DFT results

LaCuO3 [R-3c], (12-32) surface / r2SCAN+rVV10 / surface energy: 1.68 J/m²
CdSnGeAsP(0 0 1) surface [#1], another cut / r2SCAN+rVV10 / surface energy: 0.98 J/m²
W3Mo [Fm-3m], (110) surface / r2SCAN meta-GGA / surface energy: 3.41 J/m²
MgCu3 [Pmmn], (100) surface / r2SCAN meta-GGA / surface energy: 1.32 J/m²